Simulation summary

trigonal Y₆RuIn₂ (P31m, no. 157), zirconium on the yttrium site (14-fold site), 1 in 18
functional: DFT-PBEsol
substitutional energy: 0.05 eV

Ti3ZnCN (P-3m1), neutral C vacancy, 48-atom cell
functional: DFT-r2SCAN
average outward breathing displacement of the defect's nearest neighbours: 0.060 angstrom
maximum host-atom displacement Δr_max: 0.062 angstrom

monoclinic Ba₂Ag₂S₂Se (C2/m, no. 12), (001) slab, 11.9 Å film
functional: rev-vdW-DF2
remark: doubtful: it includes the strain energy of another functional's geometry
surface energy per unit area: 0.42 J/m^2

tetragonal Sc₂Rh₅ZnB₂ (P4/mbm, no. 127), gallium on the boron site, 1 in 8
functional: DFT-HSE06
DOS within ~0.4 eV of E_F: 0.287 states/eV per atom

zinc-blende magnesium selenide, manganese on the magnesium site, 1 in 27
functional: PET-OMat-S (machine-learned potential)
substitutional energy: 1.66 eV

tetragonal CaCo₄Sn₆ (I4̄2m, no. 121), (001) slab, 4.6 Å film
functional: DFT-r2SCAN
remark: doubtful
DOS within ~0.2 eV of E_F: 1.050 states/eV per atom

monoclinic YAg₅Al₇ (C2, no. 5), neutral vacant aluminum site (next to 4 Ag and 6 Al), 26-atom cell, from the pure elements
functional: MACE-MPA-0 (machine-learned potential)
ΔE_f: 0.52 eV

MgZn4S4Te (R3m), Sb substituting for S (site 3 of 4), 1 in 16
functional: DFT-PBEsol
remark: doubtful
total spin magnetic moment of the cell: 0.102 Bohr magnetons
largest on-site spin moment: 0.021 Bohr magnetons

stannite CZTS, chromium on the zinc site, 1 in 5
functional: DFT-r2SCAN
unit-cell edge length a: 5.444 angstrom
cell parameter along the c axis: 10.74 angstrom
mean distance between the dopant and its 4 nearest neighbours: 2.380 angstrom
ΔV/V (per-atom volumes): 0.388 %

monoclinic Ag₂PdF₄ (P2₁/c, no. 14), (010) slab, 4.4 Å film
functional: DFT-HSE06
calculated minimum direct band gap: 3.090 eV

rutile GeO2 (P42/mnm), Ru substituting for Ge, 1 in 8
functional: DFT (LDA)
total spin magnetic moment of the cell: 2 Bohr magnetons
largest on-site spin moment: 1.326 Bohr magnetons

orthorhombic Nb₆SnGeC₂ (Amm2, no. 38)
functional: DFT-r2SCAN
density ρ: 8.286 g/cm3
average nearest-neighbor distance ⟨d_NN⟩: 2.309 angstrom
unit-cell edge length a: 8.512 angstrom
lattice parameter b: 3.329 angstrom
cell parameter along the c axis: 10.93 angstrom
average bond length from Sn to its 8 closest atoms: 2.859 angstrom

BaBr2F8 (I-4), Cl substituting for F (site 2 of 4), 1 in 32
functional: SevenNet-0 (machine-learned potential)
substitutional energy: 1.35 eV

orthorhombic Sr₂SiO₄ (strontium orthosilicate) (Fddd, no. 70)
functional: SevenNet-l3i5 (machine-learned potential)
cell volume per atom: 15.6 Å³ per atom

orthorhombic Cd₄Zn₄Se₇Te (Pmm2, no. 25), neutral interstitial zinc, 32-atom cell, from the pure elements
functional: vdW-DF-cx
remark: doubtful: it includes the strain energy of another functional's geometry
ΔE_f: 2.43 eV

Tl2ReCl6 (Fm-3m), (111) surface, 11.2 Å film
functional: DFT-HSE06
remark: not the ground state
calculated energy band gap: 2.68 eV